At the WC level, Al₂GaInSeTe₃ (Immm, No. 71) (remark: doubtful: the cell and its end members may not have kept one structure) shows an excess enthalpy over a mechanical mixture of Immm In₃GaTe₃Se and Immm Al₃GaTe₃Se of 17.13 meV per atom.

According to optB86b-vdW, AlGaIn₂SeTe₃ (Immm, No. 71) (remark: doubtful: it includes the strain energy of another functional's geometry) has an excess enthalpy over a mechanical mixture of Immm In₃GaTe₃Se and Immm Al₃GaTe₃Se of 20.82 meV per atom.